Simulation summary

Al9AuPd5 (#157), middle pair
functional: PET-OMAD-S (machine-learned potential)
pair interaction energy E_int (negative values indicate attraction): 0.064 eV

As15Te (#1), middle pair
functional: PBEsol
remark: doubtful
pair interaction energy E_int (negative values indicate attraction): -0.080 eV

BiSi15 (P1), far pair
functional: PBEsol
pair interaction energy E_int (negative values indicate attraction): 0.100 eV

BC8, sheet, middle pair
functional: RPBE
remark: doubtful: it includes the strain energy of another functional's geometry
pair interaction energy E_int (negative values indicate attraction): 0.378 eV

Al9N16S2Sc9 (#8), middle pair
functional: PBE
pair interaction energy E_int (negative values indicate attraction): -1.571 eV

Hf3N6OZr4 (#2), close pair
functional: PET-OMat-S (machine-learned potential)
pair interaction energy E_int (negative values indicate attraction): 0.128 eV

Sn2Re2AsS7 (P3m1), close pair
functional: rev-vdW-DF2
remark: doubtful: it includes the strain energy of another functional's geometry
pair interaction energy E_int (negative values indicate attraction): 0.220 eV

AlGe10Si (#1), close pair
functional: WC
remark: doubtful: it includes the strain energy of another functional's geometry
pair interaction energy E_int (negative values indicate attraction): 0.516 eV

Si9C8N (Cm), middle pair
functional: LDA
remark: doubtful
pair interaction energy E_int (negative values indicate attraction): 0.020 eV

Pb7S8Sb (#8), close pair
functional: SevenNet-0 (machine-learned potential)
pair interaction energy E_int (negative values indicate attraction): 0.111 eV

Sb7SeSi4Sr6 (#1), close pair
functional: PBEsol
remark: doubtful: the reference from which the result counts may be unsound
pair interaction energy E_int (negative values indicate attraction): 0.710 eV

Al6C2N13Sc9 (#8), far pair
functional: PBEsol
remark: doubtful: the reference from which the result counts may be unsound
pair interaction energy E_int (negative values indicate attraction): -0.060 eV